* CoNiAgCu (Pmm2), +1% uniaxial strain along [001]: TM computed energy band gap 0.00 eV
* Cd2SeTe, sheet: PBEsol computed energy band gap 0.00 eV
* TiNi₄Zn₂Ge (P4/mmm, tetragonal): r2SCAN computed energy band gap 0.00 eV
* C₁₀H₁₂N₂O₄ (P1̄, triclinic): HSE06+D3 computed energy band gap 5.33 eV
* HfCdMg₂ (P4/mmm, tetragonal): HSE06 computed energy band gap 0.00 eV
* Ta₄V₅ (I4/mmm, tetragonal): HSE06 computed energy band gap 0.00 eV
* Zr2WAl2 (P4/mbm): HSE06 computed energy band gap 0.00 eV
* GaAl₄BP₆ (Cm, monoclinic), +2% [010] uniaxial strain: HSE06 computed energy band gap 1.80 eV
* MgPt₂Al (P4/mmm, tetragonal): sX-LDA computed energy band gap 0.00 eV
* C₅H₆O₂ (P2₁/c, monoclinic): r2SCAN+D3(BJ) computed energy band gap 3.11 eV
* NbMoS4 (R3m), at 4.5 GPa: r2SCAN computed energy band gap 0.00 eV
* Ca₂AuO₂Cl (R3̄m, rhombohedral), under biaxial strain of -1% in the (0001) plane: HSE06 (remark: doubtful: the k-points may have missed a band edge, or a crossing of bands) computed energy band gap 4.02 eV
* RaHg₂P₂ (P3̄m1, trigonal): HSE06 computed energy band gap 0.00 eV
* BaSrCd2 (R3m), on the lattice of BaSrZn2: HSEsol computed energy band gap 0.00 eV
* Lu₄ZrAg₅ (P4/mmm, tetragonal), +5.4% shear, axes [001] and [110]: HSE06 computed energy band gap 0.00 eV
* Mo₂IrCu₂Pt₃ (Pmm2, orthorhombic): v2-sregTM computed energy band gap 0.00 eV
* Cu₂SiSe₃ (Cc, monoclinic): mTASK computed energy band gap 1.37 eV
* AgNiRhCl₆ (P3̄1m, trigonal): HSE06 computed energy band gap 2.33 eV
* double perovskite LiLa₂RuO₆, +2% [100] uniaxial strain: HSE06 computed energy band gap 2.29 eV
* Ta₂RuGe₂ (P4/mbm, tetragonal), same cell size and shape as Hf₂RuGe₂: HSE12 computed energy band gap 0.00 eV
* C2HgN2 (I-42d): HSE06+D3 computed energy band gap 6.26 eV
* Sr₂Sc₂O₅ (P4/mmm, tetragonal): HSE06 computed energy band gap 3.50 eV
* HfZrSi₄C₆ (Cm, monoclinic): GW (G0W0 from r2SCAN) computed energy band gap 0.98 eV
* ZnGd₃O (R3̄m, rhombohedral): HSE06 computed energy band gap 0.00 eV
* Ag₃SO₄F (P4̄3m, cubic), under biaxial strain of -2.4% in the (001) plane: DD-RSH-CAM computed energy band gap 4.41 eV
* YNbN₂ (P3m1, trigonal), 12% unlike-species pairs, P3m1 ordering: HSE06 computed energy band gap 0.00 eV
* Sr₂Ag₂ZrSe₄S (Cm, monoclinic): HSE06 computed energy band gap 0.97 eV
* C₄O₂Se₄ (P2₁/c, monoclinic), under biaxial strain of -0.75% in the (010) plane: HSE06+D3 computed energy band gap 3.49 eV
* corundum-type Mg₄Ta₂O₉ (P3̄c1, trigonal), under biaxial strain of -1% in the (112̄0) plane: PBEsol computed energy band gap 4.16 eV
* NbV7B8 (C2), +3% biaxial strain in the (001) plane: HSE06 computed energy band gap 0.00 eV
* C₁₀H₁₆N₂Se₂ (P1̄, triclinic), external pressure of 1 GPa: r2SCAN+D3(BJ) computed energy band gap 2.79 eV
* ZrAgGe2 (P4/nmm): HSE03 computed energy band gap 0.00 eV